formula	space group	functional	bandwidth of hyperbolic dispersion [eV]	chroma C*	lightness in CIE L*a*b* colour space	a*	b* component in CIE L*a*b* color space	minimum plasma frequency over polarization directions [eV]
Li-Ba-In compound LiBaIn₄	Pmma	r2SCAN	0.00	2	88	0.00	-1	2.73